1. La2Bi [I4/mmm]: r²SCAN+rVV10 log moment slope with log volume 3.33, hydrostatic bulk modulus 49.3 GPa
2. B1 C3 Lu3 [Cmcm]: DFT (r2SCAN) (remark: metallic, and in good metals electrons carry most of the heat) electronic thermal conductivity by Wiedemann Franz at 300 K 16 W/(m K), bulk over shear modulus 2.17, longitudinal sound speed 4.64 km/s, transverse sound speed 2.48 km/s, mean sound speed 2.77 km/s, Debye temperature 344 K, minimum lattice thermal conductivity 0.93 W/(m K)
3. Al2 S5 Sn2 [Pna2₁]: DFT (r2SCAN) elastic constant (C44) 25.0 GPa, elastic constant (C55) 12.9 GPa, elastic constant (C66) 10.6 GPa
4. Ba6 P1 S1 Sb2 [P2₁/c]: r²SCAN+rVV10 mean Bader basin volume (Ba) 34.1 Å³, mean Bader basin volume (Sb) 64.2 Å³, mean Bader basin volume (P) 42.0 Å³, mean Bader basin volume (S) 36.9 Å³
5. Ti2Fe2CoRhGa2 [P-4m2]: DFT (r2SCAN) log moment slope with log volume 15.7, hydrostatic bulk modulus 194 GPa
6. C1 Pd1 Zr2 [Cmcm]: DFT (r2SCAN) interband ε2 (0.5 eV) 58, interband ε2 (0.75 eV) 44, interband ε2 (1 eV) 28, interband ε2 (1.25 eV) 20, interband ε2 (1.5 eV) 18, interband ε2 (2 eV) 19
7. Ce2 Pu1 S6 Tl3 [C2/m]: r²SCAN+rVV10 magnetisation 0.25 T
8. As2 Ca1 Na2 Sn1 [Pmc2₁]: r²SCAN+rVV10 volume 25.1 Å³/atom
9. C11H20AuClN2 [C2/c]: r²SCAN+rVV10 energy above hull 125 meV/atom, cohesive energy 4.34 eV/atom, density 2.09 g/cm³, formation energy with spin-orbit coupling -0.156 eV/atom
10. Er3Cu3Sb4 [I-43d]: DFT (r2SCAN) volume 21.4 Å³/atom
11. Ba1 P2 Pd2 Sr1 [P3̄m1]: DFT (r2SCAN) reflectance (450 nm) 44 %, reflectance (550 nm) 36 %, reflectance (633 nm) 50 %, reflectance (650 nm) 51 %
12. Ti3Ru4Ga [Pmmm]: DFT (r2SCAN) unscreened plasma energy of free electrons 4.02 eV, least unscreened plasma energy over polarisations 3.25 eV, lowest plasmon 12.74 eV, sunlight absorbed by an opaque piece 45 %, daylight through a 10 nm film 11 %, width of hyperbolic range 0.01 eV